Simulation summary

ordered CsSn0.5Si0.5Te2 in P21/c; r2SCAN+rVV10; net moment 0.00 μB per atom
sulvanite-type TaCu3Te4, temperature: 300; derived from AMSET without the carriers' screening of phonons (r2SCAN's bands fitted to HSE06's, with spin-orbit coupling), and from the phonons' Boltzmann equation (r2SCAN+rVV10); peak figure of merit with electrons at 600 K for the lattice scaled from 300 K 0.86
cobalt beryllium silicide Co3BeSi4 in Immm; r2SCAN; energy of formation -0.35 eV per atom
copper telluride Cu5Te4 in Pmm2, wavelength: 633, thickness: 10; r2SCAN; redness a* 30; yellowness b* -9; chroma C* 31; share of sunlight that a flat surface absorbs 50 %; transmittance of daylight through a film 10 nm thick 76 %; width of the hyperbolic range of photon energy 0.03 eV